Simulation summary

Task: estimate the r2SCAN+rVV10 result for KErS₂ [#166].
Answer: shortest Er–S distance 2.73 Å and shortest K–S distance 3.15 Å

Task: estimate the DFT (r2SCAN) result for Sr₂CaZn₆ [#191].
Answer: incompressibility 40 GPa

Task: estimate the r2SCAN+rVV10 result for Cu₂HgSiTe₂Se₂ [#42].
Answer: conduction-band effective mass along b 0.089 m_e, electron effective mass along the a axis 0.15 m_e and conduction-band effective mass along c 0.35 m_e

Task: estimate the r2SCAN+rVV10 result for SrAgAs [#109].
Answer: shortest Ag–As distance 2.56 Å and shortest Sr–As distance 3.36 Å

Q: What does r2SCAN shifted to the HSE06 gap give for Ca₄Nb₂O₉ [#14]?
A: The refractive index along a* (λ = 589 nm) is 2.07, the refractive index at 589 nm for light polarized along c is 2.09 and the real part of the refractive index for E ∥ b at 589 nm is 2.11.

Task: estimate the r2SCAN+rVV10 result for C9H6BrClO [P21/c].
Answer: splitting of the top two valence bands 0.00 eV

Q: What does DFT (r2SCAN) give for ZnGa₃ON₃ [#1]?
A: The effective mass of electrons is 0.18 m_e.

Q: What does DFT (r2SCAN) give for Ca3Fe2Ge4 [C2/m]?
A: The second-order elastic constant C46 is -3.7 GPa.

Q: What does r2SCAN+rVV10 give for C₂H₃N₃O₄SZn [#2]?
A: The Bader volume averaged over Zn sites is 9.7 Å³, the Bader volume averaged over C sites is 8.3 Å³, the Bader volume averaged over O sites is 15.8 Å³, the Bader volume averaged over N sites is 12.8 Å³, the Bader volume averaged over H sites is 4.1 Å³ and the Bader volume averaged over S sites is 3.5 Å³.

Q: What does DFT (r2SCAN) give for Pd₃PtGe₂ [#72]?
A: The density of states at the Fermi level with spin-orbit coupling is 0.19 per eV per atom.

Q: What does r2SCAN+rVV10 give for YbTc2O8 [P-3m1]?
A: The product of resistivity and electron mean free path along the least favourable axis is 145 ×10⁻¹⁶ Ω m² and the degree of spin polarization of the current is 76 %.

Task: estimate the r2SCAN+rVV10 result for SrLaAuSe2S [Cmcm].
Answer: effective mass of holes in the a direction 0.54 m_e, mh* (∥ b) 1.1 m_e and effective hole mass along the crystallographic c axis 1.4 m_e